Simulation summary

amorphous InGaZnO4 (cooled at 3 K/ps), O atom (bonded to 4 In; 2.65 Å from the defect) at an O vacancy holding one H (charge -1; as H on metal; the missing O was bonded to 2 In and 1 Zn; nearest metals Zn at 1.4 Å, Ga at 1.5 Å, In at 2.4 Å, Zn at 2.9 Å and Zn at 3.5 Å); r2SCAN (remark: not checked against measurements; a learned potential made the glass; metals trap two of the electrons, and in HSE06 such forms are almost never as stable as charge +1; without the cell's charged background, about 0.2 eV higher per unit of positive charge; with the core hole its sign may differ); O 1s XPS binding energy shift (initial-state approximation) referenced to the mean of all O sites in the defect-free film -0.05 eV; ΔE_B(O 1s, initial state) with respect to the same site in the defect-free cell -0.07 eV
amorphous SiO2 with 4.1 OH per nm², reaction [C2H3O2]* + Ru(tmm)(CO)3 → [C2H3O2]Ru(tmm)(CO)2* + CO (Ru(tmm)(CO)3 = tricarbonyl(trimethylenemethane)ruthenium) at a full inhibitor layer of acetic acid (bound by AcOH + OH* → C2H3O2* + H2O; 3.4 per nm²), 1.45 nm² cell, gas at 10 Pa; transition-state theory on optB88-vdW//r²SCAN+rVV10 (remark: not checked against measurements; an unconfirmed saddle; one patch of a glass that a learned potential made; the slab has a lower form; with estimated vibrations); log10(net TOF / s⁻¹) at 150 °C, without competing reactions -14.1; log10(net TOF / s⁻¹) at 250 °C, without competing reactions -11.8; log10(net TOF / s⁻¹) at 350 °C, without competing reactions -10.1
AlH2(CH3) dissociation into AlH2 and CH3 on the Al-terminated (110) surface of γ-TiAl; optB88-vdW//rev-vdW-DF2 (remark: this method puts whole depositions too far uphill); reaction energy E_rxn, non-interacting separate adsorbates 0.49 eV
PdHfSi [Pnma, no. 62], r2SCAN cell and atomic positions, with c > a > b; PBEsol (remark: its Fermi surface is small, so slight doping could change this greatly); G/A (ballistic) across (001) 0.0402 ×10¹⁵ S/m²; G/A (ballistic) across (100) 0.0458 ×10¹⁵ S/m²; G/A (ballistic) across (010) 0.0562 ×10¹⁵ S/m²; G/A (ballistic) across (110) 0.0556 ×10¹⁵ S/m²; G/A (ballistic) across (101) 0.0430 ×10¹⁵ S/m²; G/A (ballistic) across (011) 0.0542 ×10¹⁵ S/m²
wurtzite GaN [P63mc], Al on Ga's site next to interstitial F, in its lowest form at each charge; HSE06 (remark: not checked against measurements); change in defect formation energy at -1.5% volumetric strain under hydrostatic deformation, charge state +1, Fermi level at the VBM 173 meV; change in defect formation energy at +1.5% volumetric strain under hydrostatic deformation, charge state +1, Fermi level at the VBM -169 meV; formation enthalpy change of the defect in charge state +1 with -2% equibiaxial strain in the (001) plane, Fermi energy at the valence-band edge 146 meV; formation enthalpy change of the defect in charge state +1 with +2% equibiaxial strain in the (001) plane, Fermi energy at the valence-band edge -29 meV; ΔE_form (-1% strain, uniaxial stress ∥ [100], q = +1, E_F at VBM, most stable orientation) 52 meV; ΔE_form (+1% strain, uniaxial stress ∥ [100], q = +1, E_F at VBM, most stable orientation) 3 meV
(0001)-oriented fluorinated wurtzite ZnO with 5.6 × 10¹⁴ bridging F/cm², after replacement of 1.8 × 10¹⁴ O/cm² with 2 F per O atom, removal of one surface atom as ZnF2(g), 1.08 nm^2 surface supercell; rev-vdW-DF2//r²SCAN+rVV10 (remark: not checked against measurements; a rebuilt layer, which a real surface needn't reach; an upper bound; the polar slab has an unscreened field); energy cost of removal at the easiest site found, with any ligands abstracted from the surface 3.41 eV
HNMe2 adsorbed on Si(100)-(2×1), with one Cl on each dimer atom, molecularly adsorbed at 0.85 per nm²; RPA@PBEsol//r²SCAN+rVV10 (remark: not checked against measurements); E_ad (negative values indicate attraction to the surface) -0.20 eV
reaction N2H4* → 2 NH2* on Ru(0001) precovered with 1.3 PhEt per nm², 1.59 nm² cell, PhEt: ethylbenzene; harmonic transition-state theory on optB88-vdW//rev-vdW-DF2 (remark: the same calculation in rev-vdW-DF2 missed its lab check on clean surfaces' barriers); log10 k_fwd (s⁻¹) at 200 °C 11.3; log10 k_fwd (s⁻¹) at 300 °C 11.6; log10 k_fwd (s⁻¹) at 400 °C 11.9; log10(k_rev/s⁻¹) at 300 °C, per site at unit coverages -4.4
B–O bond scission by H3PO4(aq) in the B(OH)F-OSi(OH)3 cluster model of borosilicate glass, 3 extra explicit H2O, [etchant] = 1 M, associative pathway; ωB97M-V/SMD//B3LYP-D4 (remark: this method missed its lab check); gas-phase electronic contribution to the activation free energy at 25 °C 51.9 kJ/mol; ΔΔG‡_solv (continuum model, 25 °C) -8.4 kJ/mol; zero-point component ΔE_ZPE of the Gibbs activation energy at 25 °C 0.2 kJ/mol; thermal enthalpy part of the Gibbs energy barrier at 25 °C -2.5 kJ/mol; entropy term (-TΔS) of the free energy barrier at 25 °C 5.6 kJ/mol
non-polar orthorhombic (Pbcn) HfO2 with Ca on 3.12% of the cation sites and compensating vacancies on 1.56% of the O sites, stress-free, one quasi-random Hf31CaO63 cell; r2SCAN (remark: not checked against measurements); minimum pseudocubic lattice parameter 4.919 Å; length of the middle pseudocubic axis 5.232 Å; longest edge of the pseudocubic cell 5.727 Å
amorphous Al2O3 with a surface fluorine density of 7.2 nm⁻², surface F atom (bonded to 2 Al; level with the surface's top heavy atom; one of 2 alike); r²SCAN ΔSCF on r²SCAN+rVV10 geometries (remark: its lab check passed, but had no case like this; one small patch, and a learned potential made the glass; the surface is metastable, as it has a lower form); F 1s BE (vs. E_vac, one-point calibration to experiment) 692.31 eV
the gas-phase dissociation GaH(OMe)2⁺ (rearranged) → GaH(OMe) + OCH3⁺ (rearranged); ωB97M-V//ωB97X-D3(BJ) (remark: not checked against measurements); 0 K dissociation energy 2.16 eV
amorphous InGaZnO_x (In/Ga/Zn molar ratio 3/1/1), O atom (bonded to 3 In and 1 Ga; 3.41 Å from the defect) at an O vacancy holding two H (charge +2; as one H on metal and a hydroxyl; the missing O was bonded to 2 In and 2 Zn; nearest metals In at 2.0 Å, Zn at 2.2 Å, In at 2.4 Å, Zn at 2.7 Å and Zn at 3.1 Å); r2SCAN (remark: such values missed their lab check; a learned potential made the glass); electric quadrupole coupling constant C_Q of the O-17 nucleus -1.66 MHz; electric field gradient asymmetry parameter 0.22
Ge–O bond cleavage in Ge(OH)2F-OSiH3 (a cluster model of SiGe oxide) by HF in aqueous solution, 3 extra explicit H2O, [etchant] = 1 M, associative pathway; LC-ωPBE-D3(BJ)/SMD//B3LYP-D4 (remark: this method missed its lab check); relative Gibbs energy of the pre-reactive complex (25 °C, separated reactants as zero) 19.8 kJ/mol; free energy of TS1 (Ge–F formation with H transfer) relative to the isolated reactants at 25 °C 27.6 kJ/mol; ΔG for forming the first intermediate, an adduct, from the separate reactants at 25 °C 4.7 kJ/mol; Gibbs free energy of TS2 (Ge–O bond formation with H transfer) relative to the separated reactants at 25 °C 25.8 kJ/mol; Gibbs energy ΔG of the 2nd intermediate (addition complex) relative to the infinitely separated reactants at 25 °C 8.2 kJ/mol; Gibbs energy of the third reaction intermediate (adduct) minus the summed Gibbs energies of the individual reactants at 25 °C 35.0 kJ/mol
C_O substitution in the TaN(001)/amorphous HfO2/TaN(001) sandwich, site coordinated to 3 Hf and 1 Ta, 2.1 Å from the electrode's surface plane at interface 1, 8.0×10¹³ cm⁻²; r2SCAN (remark: one site in one model; only its sign was checked against measurements); ΔΦ_B,n (> 0 when the effective work function increases) -0.10 eV
gaseous InF3(SMe2), name: (dimethyl sulfide)trifluoroindium; binary-encounter-Bethe (BEB) theory on Hartree-Fock orbitals with an ωB97M-V threshold (remark: not checked against measurements); electron-impact total ionization cross section (TICS) at 100 eV 14.1 Å²; electron-impact total ionization cross section (TICS) at 200 eV 12.3 Å²; electron-impact total ionization cross section (TICS) at 500 eV 7.84 Å²; electron-impact total ionization cross section (TICS) at 1000 eV 4.93 Å²
a free-standing (100) film of 4 cation layers cut from anatase (I41/amd) TiO2, bare; HSE06 on r²SCAN+rVV10 geometries (remark: not checked against measurements; the k-mesh can miss a band edge); ionisation energy I (mean of top and bottom faces) 8.21 eV; EA (average of both surfaces) 4.25 eV; theoretical band gap E_g (counting any surface states) 3.95 eV
Al on Zr's site in a stack of orthorhombic Hf0.5Zr0.5O2 between W(001) electrodes with 6.0 more O per nm², 3.1 Å into the orthorhombic Hf0.5Zr0.5O2 from the electrode's terminating plane at interface 1, site bound to 7 O atoms, 7.5×10¹³/cm²; PBEsol (remark: one site in one model); Bader electrons gained by the electrode from the defect -0.34; Bader effective charge of the Al atom (negative = electrons gained) 2.52 e
gaseous Te(NMe2)(OH), name: (dimethylamido)(hydroxo)tellurium; r²SCAN-D4//ωB97X-D3(BJ) (remark: not checked against measurements); vertical IE 7.98 eV; IE_ad 7.28 eV; electron affinity (adiabatic) 0.87 eV; anion vertical detachment energy 1.90 eV
substitutional Cu at the Co site 0.9 Å below the Co/Si-terminated CoSi(100) surface; RPBE on rescaled rev-vdW-DF2 geometries (remark: the same calculation in rev-vdW-DF2 missed its lab check on pure metals; the clean slab may be magnetic); formation energy of substitutional Cu on the Co site, referenced to solid Cu and ferromagnetic solid Co 0.86 eV
V2B3 [Cmcm, no. 63], monocrystalline with (101) top facet, current flow along [10-1], zero surface specularity; r²SCAN + a Boltzmann size-effect model (remark: not checked against measurements; its bulk resistivity comes from a calculation that missed its lab check); resistivity of a 5 nm wide square wire at 295 K 25.6 μΩ cm; resistivity of a 10 nm wide square wire at 295 K 18.6 μΩ cm; resistivity of a 20 nm wide square wire at 295 K 15.0 μΩ cm
H scission step SiH2OC(CH3)(CHC(CH3)(O))* → SiHOC(CH3)(CHC(CH3)(O))* + H* on the (111) facet of Mo; harmonic transition-state theory on optB88-vdW//rev-vdW-DF2 (remark: the same calculation in rev-vdW-DF2 missed its lab check on barriers); log10 k_fwd (s⁻¹) at 200 °C 11.0; log10 k_fwd (s⁻¹) at 300 °C 11.4; log10 k_fwd (s⁻¹) at 400 °C 11.7; log10(k_rev/s⁻¹) at 300 °C, per site at unit coverages 8.7
the first transition state in the aqueous cleavage of the Si-F bond of Si(OH)3-F by water (helped by NH4⁺), 3 further explicit waters, etchant at 1 mol/L, associative path; at this point: Si-O forms; ωB97M-V/SMD//B3LYP-D4; Si(central)–F(leaving) Wiberg index 0.57; partial charge on the central Si from IAO population analysis 1.97 e; intrinsic atomic orbital (IAO) charge of the departing fluorine -0.61 e; Wiberg bond order of the Si–O bond being formed 0.18
4H-SiC, boron–boron complex (BSi–BSi), 4H polytype, charge -1, spin 1/2, on the hexagonal site of Si and the hexagonal site of Si, about C1 symmetry, nucleus: B with 3 C at 1.65 to 1.66 Å, part of the defect, 2.5 Å from the atom with the most spin; r²SCAN on HSE06 geometries; ¹¹B quadrupolar coupling constant C_Q 3.74 MHz; integrated spin magnetization in the atom's Voronoi volume 0.039 electrons
O-transfer step from adsorbed POF3 to the Ir(111) surface, POF3* → PF3* + O*; harmonic transition-state theory on RPBE//rev-vdW-DF2; log10(k_rev/s⁻¹) at 300 °C, per site at unit coverages 4.9; common logarithm of the reaction probability per molecule striking the surface from the gas at 300 °C -9.6
AlNi [Pm-3m, no. 221], silicon impurity atoms dissolved, chemical-potential range limited by precipitation of the pure elements or by vacancies forming spontaneously, without other compounds as competing phases; optB86b-vdW on r²SCAN geometries (remark: the same calculation in r2SCAN missed its lab check; this route is in doubt); equilibrium activation energy for diffusion by the Ni vacancy mechanism, relative to its most stable site (Ni-rich limit) 5.90 eV; activation energy for Al-vacancy-mediated diffusion at equilibrium under Ni-rich conditions, referenced to the most stable site 2.47 eV; activation energy for Ni-vacancy-mediated diffusion at equilibrium under Al-rich conditions, referenced to the most stable site 2.71 eV; equilibrium activation energy for diffusion by the Al vacancy mechanism, relative to its most stable site (Al-rich limit) 3.53 eV
the gas-phase dissociative electron attachment e⁻ + Hf(MeCp)2 → Hf(MeCp)⁻ + MeCp; ωB97M-V//ωB97X-D3(BJ) (remark: not checked against measurements; a ground state's spin is unsure); thermodynamic threshold (T = 0 K) 4.24 eV
aqueous cleavage of the Si-H bond of Si(SiH3)(PH2)(OH)-H (a cluster model of silicon with phosphorus) by water, in neat water with 3 additional explicit waters, associative route; ωB97M-V/C-PCM//B3LYP-D4 (remark: this method missed its lab check; the change with temperature is unreliable); base-10 logarithm of the per-bond Eyring rate (s⁻¹) in neat water at 80 °C -4.3; base-10 logarithm of the per-bond Eyring rate (s⁻¹) in neat water at 160 °C -2.7
amorphous In-Ga-Zn oxide (In:Ga:Zn = 4:2:3), O atom (bonded to 3 In and 1 Ga; to 2 In and 1 Ga without the defect; 2.43 Å from the defect) at interstitial H (charge -1; as H on metal; nearest metals In at 1.9 Å, Ga at 2.0 Å, Ga at 2.1 Å, Ga at 2.8 Å and Zn at 3.4 Å); r2SCAN (remark: not checked against measurements; a learned potential made the glass; usually not the lowest form at this charge; without the cell's charged background, about 0.2 eV higher per unit of positive charge; with the core hole its sign may differ); O 1s XPS binding energy shift (initial-state approximation) referenced to the mean of all O sites in the defect-free film -0.06 eV; ΔE_B(O 1s, initial state) with respect to the same site in the defect-free cell -0.27 eV
the gas-phase reaction MoO2Cl2(CO) → MoO2Cl2 + CO; PBE0-D3(BJ) (remark: a ligand is only loosely held); Mo-C bond length to the leaving ligand in the reactant 3.073 Å; total bond order to the leaving ligand (Wiberg-Mayer analysis) 0.07; Σq_Bader over the atoms of the leaving ligand, reactant state 0.01 e; vertical electronic dissociation energy (unrelaxed fragments) 16 kJ/mol
baddeleyite-type HfO2, cobalt interstitial defect (Co_i), most stable geometry for each charge state; HSE06 (remark: not checked against measurements); relaxation volume of the defect with charge +1, electron chemical potential at the VBM 6.0 Å^3; ΔV_rel (q = +1, E_F = E_C) 6.1 Å^3
CH3Cl* → CH3* + Cl* step on the Si-terminated IrSi(011) slab (axes b < a < c); harmonic transition-state theory on optB88-vdW//rev-vdW-DF2 (remark: the same calculation in rev-vdW-DF2 missed its lab check on barriers); log10 k_fwd (s⁻¹) at 200 °C 5.8; log10 k_fwd (s⁻¹) at 300 °C 6.9; log10 k_fwd (s⁻¹) at 400 °C 7.7; log10(k_rev/s⁻¹) at 300 °C, per site at unit coverages -10.0; common logarithm of the reaction probability per molecule striking the surface from the gas at 300 °C -4.0